| crystal | system | functional | remark | filled Kohn-Sham defect level relative to the conduction band minimum (charge 0) [eV] |
|---|---|---|---|---|
| an O vacancy in amorphous In-Hf oxide (In:Hf = 5:1) | mean over 7 sites with 4 In around the O site | HSE06 | a learned potential made the glass; probably too shallow; leaves out levels buried in the valence band; some of its traps are shallow in r2SCAN, and may ionise in a larger cell | -1.06 |